Calculated properties

Calculations on AuV in #221 with PBEsol yield a formation energy from the elements of 0.16 eV/atom. With r2SCAN, we obtain for Al2In2PSb3 in #115 a unit-cell parameter a of 4.384 Å, a lattice parameter c of 12.43 Å, a density of 4.727 g/cm³ and a nearest-neighbor distance averaged over all atoms of 2.646 Å. Calculations on Sr2SH2 in #164 with sX-LDA yield a computed Eg^dir of 3.512 eV and a median optical transition energy of 7.204 eV. Calculations on Sn2ZnNiU2 in #187 ((0001) in-plane biaxial strain of +1%) with PBEsol (remark: doubtful: the result may have an error that comes from the set-up or the analysis) yield a maximum spin magnetic moment on a single atom of 2.006 μ_B.